{"compound": "AlAuNb6", "space_group": "Pm-3, No. 200", "method": "DFT-PBEsol", "density of states within about 0.2 eV of the Fermi level [states/eV per atom]": 1.624}